monoclinic HfO2 [P21/c], Sn on Hf's site next to interstitial Li, charge -1, atom: Sn with 7 O at 2.07 to 2.66 Å and 1 Li at 2.65 Å, part of the defect by DFT-r2SCAN -> ground-state Bader charge of Sn 1.50 e
IrSi [Pnma], Sn on Ir's site by DFT-r2SCAN -> QTAIM atomic charge q(Sn) 0.75 e, Sn magnetic moment 0 Bohr magnetons, relaxation volume 10.8 Å^3, shortest Sn-Si interatomic distance 2.63 Å, shortest Sn-Ir interatomic distance 2.69 Å
Sn atom dissolved interstitially in amorphous Zr₂Al₂O₇, charge state +3, ground-state site in each structural model, averaged over models by DFT-r2SCAN (remark: a learned potential made the glass) -> Bader effective charge of Sn, positive for electron loss 1.95 e, net spin moment 1 Bohr magnetons
NbAl₃ [I4/mmm], Sn diffusion via vacancies, Al-site substitutional–vacancy pair, vacancy also on the Al site by DFT-r2SCAN -> Bader charge of Sn in the lowest-energy configuration -1.15 e, Sn magnetic moment in the lowest-energy configuration 0 Bohr magnetons, relaxation volume in the lowest-energy state 3.4 Å^3, closest Sn-Al contact in the lowest-energy structure 2.74 Å, closest Sn-Nb contact in the lowest-energy structure 2.86 Å
Sn atom dissolved interstitially in amorphous In₂O₃, charge state +4, ground-state site in each structural model, averaged over models by DFT-r2SCAN (remark: a learned potential made the glass) -> Bader effective charge of Sn, positive for electron loss 2.52 e, net spin moment 0.0 Bohr magnetons
V₂N [P3̄1m], Sn diffusion via vacancies, replacing vanadium, with a vanadium-site vacancy as its partner by DFT-r2SCAN -> Bader charge of Sn in the lowest-energy configuration -0.42 e, Sn magnetic moment in the lowest-energy configuration 0 Bohr magnetons, relaxation volume in the lowest-energy state 7.0 Å^3, closest Sn-V contact in the lowest-energy structure 2.52 Å, closest Sn-N contact in the lowest-energy structure 2.81 Å
Ti₃SiC₂ [P6₃/mmc], Sn_Si center by DFT-r2SCAN -> QTAIM atomic charge q(Sn) -0.73 e, Sn magnetic moment 0 Bohr magnetons, relaxation volume 7.8 Å^3, shortest Sn-Ti interatomic distance 2.76 Å, shortest Sn-Si interatomic distance 3.11 Å